[DFT (r2SCAN)] NiCu5 (C2/m, No. 12): volume = 11.3 Å³/atom